DFT results

Task: estimate the r2SCAN+rVV10 result for ordered TiTe₁.₅Se₁.₅ in Pm (remark: doubtful: it includes the strain energy of another functional's geometry).
Answer: energy of mixing from TiSe3 and TiTe3 in the P21/m structure 8.169 meV/atom